| Compound | Symmetry | Method | Bulk modulus B$_{0}$ [GPa] |
|---|---|---|---|
| Sr2CuScO3Se | P4/nmm | r2SCAN | 92 |
| W9PoO30 | P-1 | r2SCAN+U | 53 |
| calcium scandium oxide (CaSc$_{4}$O$_{6}$) | Cmcm | r2SCAN | 162 |
| Mg-Cr-Pt compound MgCr$_{2}$Pt$_{9}$ | Cmmm | r2SCAN | 228 |